First-principles data

* dissociative electron capture by gaseous GeCl₃(OSiH₃) to form the GeCl₃⁻ anion and neutral SiH₃O: r²SCAN-D4//ωB97X-D3(BJ) (remark: not checked against measurements) thermochemical threshold E_th(0 K) 0.33 eV
* dissociative electron attachment to gas-phase GaHFCl yielding Cl⁻ and GaHF: PBE0-D3(BJ)//ωB97X-D3(BJ) (remark: not checked against measurements) thermochemical threshold E_th(0 K) 0.76 eV
* gas-phase dissociative ionization e⁻ + HNiPr2 → NHiPr + iPr⁺ + 2 e⁻, parent molecule: diisopropylamine: CCSD(T)//ωB97X-D3(BJ) thermochemical threshold E_th(0 K) 10.88 eV
* gas-phase DI process e⁻ + GeF(OH) → 2e⁻ + GeF⁺ + OH: B2GP-PLYP-D3(BJ)//ωB97X-D3(BJ) (remark: not checked against measurements) thermochemical threshold E_th(0 K) 12.09 eV
* ion-pair production in the gas phase (e + RuH(CO)₄ → CO⁺ + RuH(CO)₃⁻ + e): ωB97M-V//ωB97X-D3(BJ) (remark: not checked against measurements) thermochemical threshold E_th(0 K) 13.53 eV
* gas-phase DI process e⁻ + MoO₂Cl₂(AsH₃) → 2e⁻ + MoO₂Cl₂⁺ + AsH₃: PBE0-D3(BJ)//ωB97X-D3(BJ) (remark: not checked against measurements) thermochemical threshold E_th(0 K) 11.57 eV
* the gas-phase dissociative ionization e⁻ + SnH2(vinyl) → SnH2⁺ (as loosely held pieces) + C2H3 + 2 e⁻: ωB97M-V//ωB97X-D3(BJ) (remark: not checked against measurements) thermochemical threshold E_th(0 K) 9.78 eV
* dissociative electron attachment to gas-phase WHCl₂ yielding Cl⁻ and WHCl: B2GP-PLYP-D3(BJ)//ωB97X-D3(BJ) (remark: not checked against measurements) thermochemical threshold E_th(0 K) 1.06 eV
* dissociative ionization of gaseous GaFBr₂ into GaFBr + Br⁺ + 2 e⁻ by electron impact: ωB97M-V//ωB97X-D3(BJ) (remark: not checked against measurements) thermochemical threshold E_th(0 K) 15.13 eV
* the gas-phase dissociative electron attachment e⁻ + CrBr3 → CrBr2⁻ + Br: B2GP-PLYP-D3(BJ)//ωB97X-D3(BJ) (remark: not checked against measurements) thermochemical threshold E_th(0 K) -0.49 eV
* gas-phase dissociative ionization e⁻ + Ru(dmbd)(CO) → Ru(dmbd) + CO⁺ + 2 e⁻, dmbd: 2,3-dimethylbutadiene: ωB97M-V//ωB97X-D3(BJ) (remark: not checked against measurements) thermochemical threshold E_th(0 K) 16.28 eV
* gas-phase dissociative electron attachment e⁻ + HfEt(NMe2)3 → HfEt(NMe2)2 + NMe2⁻: r²SCAN-D4//ωB97X-D3(BJ) (remark: not checked against measurements) thermochemical threshold E_th(0 K) 3.55 eV